First-principles data

DFT (PBE) run on CdZnSe2 (space group P3m1) finished: atomic volume = 26.5 Å³ per atom